Calculated properties

With r²SCAN+rVV10, we obtain for RaHI (P4/nmm) a splitting of the top two valence bands of 0.91 eV.